According to TM, Vac_Si⁰ (site 3 of 5) in Si5C (P2/m) (cell size N_atoms = 24) has a DOS within ~0.4 eV of EF of 0.190 states/eV per atom.
According to BLYP, Hf6PdGa2 (P-62m) has a DOS within ~0.4 eV of EF of 0.924 states/eV per atom.
According to GGA-PBEsol, Te_B in AlB2-type HfB2 (P6/mmm) (1/16 substitution) has a DOS within ~0.4 eV of EF of 0.258 states/eV per atom.
At the M11-L level, CuAg (Pmma) shows a DOS within ~0.4 eV of EF of 0.276 states/eV per atom.
At the HSE level, AgInSeTe (R3m) shows a DOS within ~0.4 eV of EF of 0.177 states/eV per atom.
According to r²SCAN, Vac_Zr⁰ in HfZrFe4 (F-43m) (cell size N_atoms = 24) has a DOS within ~0.4 eV of EF of 0.611 states/eV per atom, an electron spin polarization in an energy window around EF of -28.92 %, a total spin magnetic moment of the cell of 27.93 μB and a largest atomic spin magnetic moment of 2.476 μB.
At the rVV10 level, Sb3Se2 (R-3m) shows a DOS within ~0.4 eV of EF of 0.570 states/eV per atom.
According to HSE03, Ru substituting for Ir in Ba2Ir3O9 (I23) (1 in 6) has a DOS within ~0.4 eV of EF of 0.316 states/eV per atom.
At the HSE level, Y2IrIn (P4/mmm) shows a DOS within ~0.4 eV of EF of 0.457 states/eV per atom.
At the r²SCAN level, Mo_Mn in Y2MnPt3Si4 (P-4m2) (1/4 substitution) shows a DOS within ~0.4 eV of EF of 0.364 states/eV per atom, an electron spin polarization in an energy window around EF of -1.04 %, a total spin magnetic moment of the cell of 10.09 μB and a largest atomic spin magnetic moment of 3.677 μB.
According to BLYP, Ba4MgAg2 (P63/mmc) has a DOS within ~0.4 eV of EF of 0.917 states/eV per atom.
At the optPBE-vdW level, Mn substituting for Fe (next to 4 B, 5 Co, 3 Fe and 3 Ni) in Fe3Co4NiB4 (Cm) (1 in 9) shows a DOS within ~0.4 eV of EF of 0.895 states/eV per atom, an electron spin polarization in an energy window around EF of -40.50 %, a total spin magnetic moment of the cell of 31.38 μB and a largest atomic spin magnetic moment of 2.489 μB.
At the r²SCAN level, Vac_Eu⁰ in EuAu2Ge2 (I4/mmm) (cell size N_atoms = 25) shows a DOS within ~0.4 eV of EF of 1.155 states/eV per atom, an electron spin polarization in an energy window around EF of 69.15 %, a total spin magnetic moment of the cell of 27.39 μB and a largest atomic spin magnetic moment of 6.453 μB.
According to r2SCAN+rVV10, Sb_Ta (12-fold site) in Ta3B2 (P4/mbm) (1/18 substitution) has a DOS within ~0.4 eV of EF of 0.270 states/eV per atom.
According to HSE12s, Ti_Ta in TaAl2 (Pnma) (1/8 substitution) has a DOS within ~0.4 eV of EF of 0.315 states/eV per atom.
According to r2SCAN+rVV10, C_O (6-fold site) in SrCu2O3 (Cmmm) (doped with 8.33% carbon) has a DOS within ~0.4 eV of EF of 0.416 states/eV per atom.
According to HSEsol, Vac_Sc⁰ (3-fold site) in Sc3Si (Pnma) (cell size N_atoms = 32) has a DOS within ~0.4 eV of EF of 0.778 states/eV per atom.
At the GGA-PBEsol level, N_O (site 2 of 6) in SrLa3Ti4O12 (Pmm2) (1/24 substitution) shows a DOS within ~0.4 eV of EF of 0.338 states/eV per atom.
According to GGA-PBEsol, Vac_Ca⁰ (next to 5 Al and 2 Si) in Ca4Al3Si (Pmm2) (cell size N_atoms = 32) has a DOS within ~0.4 eV of EF of 0.605 states/eV per atom.
At the r²SCAN level, Ca3Ir4Si4 (I-42m) shows a DOS within ~0.4 eV of EF of 0.375 states/eV per atom.
According to r²SCAN, TaWMo6 (P4/mmm) has a DOS within ~0.4 eV of EF of 0.468 states/eV per atom.
According to HSE, Fe substituting for Co (site 3 of 3) in Co3Ni5Cu2 (P3m1) (16.7% Fe) has a DOS within ~0.4 eV of EF of 0.414 states/eV per atom, an electron spin polarization in an energy window around EF of -46.53 %, a total spin magnetic moment of the cell of 21.36 μB and a largest atomic spin magnetic moment of 3.177 μB.
According to vdW-DF2, O_i⁰ in Ir8Pt (I4/mmm) (cell size N_atoms = 27) has a DOS within ~0.4 eV of EF of 1.013 states/eV per atom.
According to BEEF-vdW, Vac_Cu⁰ (site 4 of 7) in Pd2Cu13 (P-1) (cell size N_atoms = 30) has a DOS within ~0.4 eV of EF of 0.307 states/eV per atom.